DFT results

gas-phase formation of Rh(SiCl₃)(CO)₂ and HCl from RhCl(CO)₂ and SiHCl₃ by silylation | ωB97X-D3(BJ) | internuclear separation of the reacting Rh–Cl bond in the first reactant 2.24 Å | Mayer's bond order for the reacting rhodium-chlorine bond in the first-listed reactant 0.84 | Hirshfeld atomic charge on rhodium in reactant 1 0.27 e | length of the reacting H–Si bond in the second reactant 1.47 Å | MBO(H–Si) for the reacting bond in the second reactant 0.94
TS for the homogeneous vapor-phase exchange of ligands that converts RhCl(PF₃)₂ and Si₂H₆ into RhH(PF₃)₂ and SiH₃SiH₂Cl, singlet PES | ωB97X-D3(BJ) | Rh-Cl distance (breaking bond) 2.35 Å | Mayer bond order of the breaking Rh–Cl bond 0.58 | Si-H distance (breaking bond) 2.71 Å | Mayer bond order of the breaking Si–H bond 0.04 | forming Rh–H bond length 1.59 Å | Mayer bond order of the forming Rh-H bond 0.79
homogeneous gas-phase protolytic reaction between RhCl₃ and HI producing RhCl₂I and HCl | ωB97X-D3(BJ) (remark: a ground state's spin is unsure) | internuclear separation of the reacting Rh–Cl bond in the first reactant 2.16 Å | Mayer's bond order for the reacting rhodium-chlorine bond in the first-listed reactant 1.09 | Hirshfeld atomic charge on rhodium in reactant 1 0.47 e
the gas-phase ligand exchange Rh(cod)Cp + AlCl3 → Rh(cod)Cl + AlCpCl2, cod: 1,5-cyclooctadiene | ωB97X-D3(BJ) | r(Rh–Cl) for the bond formed in the first product 2.27 Å | Mayer's bond order for the new rhodium-chlorine bond in the first-listed product 0.83 | Rh Hirshfeld charge (first product) 0.36 e | Al-C distance (new bond, second product) 2.19 Å | Mayer bond index for the Al-C bond formed in the second product 2.18 | net charge on Al in the second product from Hirshfeld population analysis 0.46 e
prereaction complex for the ligand exchange RhCl(CO)₂(g) + BH₃(g) → RhH(CO)₂(g) + BH₂Cl(g), multiplicity: singlet | ωB97X-D3(BJ) | Rh-Cl bond length (bond that breaks during the reaction) 2.30 Å | MBO(Rh–Cl) for the bond broken during the reaction 0.94 | B-H bond length (bond that breaks during the reaction) 1.44 Å | MBO(B–H) for the bond broken during the reaction 0.45 | d(Rh–H) for the bond formed by the reaction 1.65 Å | MBO(Rh–H) for the bond formed during the reaction 0.54
intermediate formed when RhCl(PF₃)₂ undergoes gas-phase ligand exchange with AlH₃ to yield RhH(PF₃)₂ and AlH₂Cl, singlet, both breaking and forming bonds present | ωB97X-D3(BJ) | Rh-Cl bond length (bond that breaks during the reaction) 2.39 Å | MBO(Rh–Cl) for the bond broken during the reaction 0.50 | Al-H bond length (bond that breaks during the reaction) 1.78 Å | MBO(Al–H) for the bond broken during the reaction 0.40 | d(Rh–H) for the bond formed by the reaction 1.69 Å | MBO(Rh–H) for the bond formed during the reaction 0.49
gaseous RhCl2, name: rhodium dichloride | ωB97X-D3(BJ) | Rh–Cl interatomic distance (central atom to ligand) 2.204 Å | θ_Cl-Rh-Cl 180 deg
gaseous [RhCl(PF3)2]2 | PBE0-D3(BJ) | Rh-Cl bond distance, center to ligand 2.388 Å | Rh-P bond distance, center to ligand 2.126 Å | partial charge on the central Rh from IAO population analysis -0.01 e | QTAIM atomic charge q(Rh) at the central atom 0.17 e | distance between the two central atoms 3.537 Å
transition state for the gas-phase silylation reaction RhCl(CO)₂ + Si₂H₆ → Rh(SiH₃)(CO)₂ + SiH₃Cl, singlet PES | ωB97X-D3(BJ) | Rh-Cl distance (breaking bond) 2.43 Å | Mayer bond order of the breaking Rh–Cl bond 0.50 | interatomic distance of the Si–Si bond undergoing cleavage 4.10 Å | Mayer bond order for the silicon–silicon bond being cleaved 0.00 | forming Rh–Si bond length 2.35 Å | Mayer bond order of the forming Rh-Si bond 0.95
ligand-exchange pathway from RhH(CO)₄ + SiH₂Cl₂ to RhCl(CO)₄ + SiH₃Cl in the gas phase | ωB97X-D3(BJ) | r(Rh–Cl) for the bond formed in the first product 2.36 Å | Mayer's bond order for the new rhodium-chlorine bond in the first-listed product 0.90 | Rh Hirshfeld charge (first product) 0.23 e | Si-H distance (new bond, second product) 1.48 Å | Mayer bond index for the Si-H bond formed in the second product 0.95 | net charge on Si in the second product from Hirshfeld population analysis 0.34 e
exit-channel complex of the gas-phase RhCl₃ + AlH₃ → RhHCl₂ + AlH₂Cl ligand exchange, multiplicity: singlet | ωB97X-D3(BJ) | Rh-Cl bond length (bond that breaks during the reaction) 3.91 Å | MBO(Rh–Cl) for the bond broken during the reaction 0.02 | Al-H bond length (bond that breaks during the reaction) 2.27 Å | MBO(Al–H) for the bond broken during the reaction 0.09 | d(Rh–H) for the bond formed by the reaction 1.50 Å | MBO(Rh–H) for the bond formed during the reaction 0.88
gas-phase formation of Rh(SiCl₃)(CO)₂ and SiCl₄ from RhCl(CO)₂ and Si₂Cl₆ by silylation | ωB97X-D3(BJ) | internuclear separation of the reacting Rh–Cl bond in the first reactant 2.24 Å | Mayer's bond order for the reacting rhodium-chlorine bond in the first-listed reactant 0.84 | Hirshfeld atomic charge on rhodium in reactant 1 0.27 e | bond length r(Si–Si) for the reacting bond of reactant 2 2.31 Å | Mayer bond order of the reactive silicon–silicon bond in reactant 2 0.90 | partial atomic charge (Hirshfeld) on the reacting silicon of the second reactant 0.24 e
encounter complex for gas-phase formation of Rh(N(CH₃)₂)(PF₃)₂ and SiH₃Cl from RhCl(PF₃)₂ and SiH₃N(CH₃)₂ by ligand exchange, multiplicity: singlet | ωB97X-D3(BJ) | Rh-Cl bond length (bond that breaks during the reaction) 2.34 Å | MBO(Rh–Cl) for the bond broken during the reaction 0.67 | Si-N bond length (bond that breaks during the reaction) 1.81 Å | MBO(Si–N) for the bond broken during the reaction 0.83 | d(Rh–N) for the bond formed by the reaction 2.19 Å | MBO(Rh–N) for the bond formed during the reaction 0.33
gaseous RhClBr⁻, triplet, anion of: bromochlororhodium | ωB97X-D3(BJ) | distance between Rh and Cl 2.320 Å | distance between Rh and Br 2.441 Å | θ(Br–Rh–Cl) 180 deg
activated complex in the gas-phase protolytic reaction between RhCl₃ and HCOOH that yields Rh(HCOO)Cl₂ and HCl, singlet PES | ωB97X-D3(BJ) | Rh-Cl distance (breaking bond) 2.47 Å | Mayer bond order of the breaking Rh–Cl bond 0.47 | H-O distance (breaking bond) 1.59 Å | Mayer bond order of the breaking H–O bond 0.13 | forming Rh–O bond length 1.94 Å | Mayer bond order of the forming Rh-O bond 0.82
initial complex formed between RhCl(PF₃)₂ and SiF₂ in the gas phase en route to the insertion product Rh(SiClF₂)(PF₃)₂, multiplicity: singlet | ωB97X-D3(BJ) | Rh-Cl bond length (bond that breaks during the reaction) 2.33 Å | MBO(Rh–Cl) for the bond broken during the reaction 0.74 | d(Rh–Si) for the bond formed by the reaction 2.16 Å | MBO(Rh–Si) for the bond formed during the reaction 1.38 | d(Si–Cl) for the bond formed by the reaction 4.49 Å | MBO(Si–Cl) for the bond formed during the reaction 0.09
gaseous RhCl(PF3)2 | PBE0-D3(BJ) | Rh-Cl bond distance, center to ligand 2.232 Å | shortest centre–ligand Rh–P bond length 2.078 Å | largest Rh-P separation between central Rh and a ligand P 2.137 Å | partial charge on the central Rh from IAO population analysis 0.02 e | QTAIM atomic charge q(Rh) at the central atom 0.12 e
the gas-phase insertion RhCl3 + SiH2 → Rh(SiH2Cl)Cl2 | ωB97X-D3(BJ) | d(Rh–Cl) of the broken bond in the product 3.43 Å | product Mayer bond order for the broken rhodium–chlorine bond 0.05 | new Rh–Si bond length in the product 2.34 Å | Mayer bond order of the new Rh-Si bond in the product 0.88 | new Si–Cl bond length in the product 2.05 Å | Mayer bond order of the new Si-Cl bond in the product 1.15
the reactant complex of the gas-phase ligand exchange RhCl3 + BH3 → RhHCl2 + BH2Cl, singlet | ωB97X-D3(BJ) | Rh-Cl bond length (bond that breaks during the reaction) 2.18 Å | MBO(Rh–Cl) for the bond broken during the reaction 1.09 | B-H bond length (bond that breaks during the reaction) 1.32 Å | MBO(B–H) for the bond broken during the reaction 0.58 | d(Rh–H) for the bond formed by the reaction 1.72 Å | MBO(Rh–H) for the bond formed during the reaction 0.33
pre-reaction complex of the gas-phase protolysis RhCl(CO)₂ + CH₃OH → Rh(CH₃O)(CO)₂ + HCl, multiplicity: singlet | ωB97X-D3(BJ) | Rh-Cl bond length (bond that breaks during the reaction) 2.32 Å | MBO(Rh–Cl) for the bond broken during the reaction 0.70 | H-O bond length (bond that breaks during the reaction) 0.98 Å | MBO(H–O) for the bond broken during the reaction 0.90 | d(Rh–O) for the bond formed by the reaction 2.14 Å | MBO(Rh–O) for the bond formed during the reaction 0.32
gas-phase ligand-transfer reaction leading from RhCl(CO)₂ + Al(N(CH₃)₂)3 to Rh(N(CH₃)₂)(CO)₂ + Al(N(CH₃)₂)2Cl | ωB97X-D3(BJ) | internuclear separation of the reacting Rh–Cl bond in the first reactant 2.24 Å | Mayer's bond order for the reacting rhodium-chlorine bond in the first-listed reactant 0.84 | Hirshfeld atomic charge on rhodium in reactant 1 0.27 e | length of the reacting Al–N bond in the second reactant 1.78 Å | MBO(Al–N) for the reacting bond in the second reactant 1.11 | Hirshfeld atomic charge q(Al) in the second reactant 0.58 e
gas-phase abstraction pathway from RhCl(PF₃)₂ + SiH₃ to Rh(PF₃)₂ + SiH₃Cl | ωB97X-D3(BJ) | internuclear separation of the reacting Rh–Cl bond in the first reactant 2.26 Å | Mayer's bond order for the reacting rhodium-chlorine bond in the first-listed reactant 0.86 | Hirshfeld atomic charge on rhodium in reactant 1 0.13 e
homogeneous gas-phase protolytic reaction between RhCl(PF₃)₂ and HCOOH producing Rh(HCOO)(PF₃)₂ and HCl | ωB97X-D3(BJ) | internuclear separation of the reacting Rh–Cl bond in the first reactant 2.26 Å | Mayer's bond order for the reacting rhodium-chlorine bond in the first-listed reactant 0.86 | Hirshfeld atomic charge on rhodium in reactant 1 0.13 e | length of the reacting H–O bond in the second reactant 0.97 Å | MBO(H–O) for the reacting bond in the second reactant 0.95
pre-reaction complex of the gas-phase protolysis RhCl(CO)₂ + HCOOH → Rh(HCOO)(CO)₂ + HCl, multiplicity: singlet | ωB97X-D3(BJ) | Rh-Cl bond length (bond that breaks during the reaction) 2.35 Å | MBO(Rh–Cl) for the bond broken during the reaction 0.63 | H-O bond length (bond that breaks during the reaction) 1.01 Å | MBO(H–O) for the bond broken during the reaction 0.82 | d(Rh–O) for the bond formed by the reaction 2.14 Å | MBO(Rh–O) for the bond formed during the reaction 0.25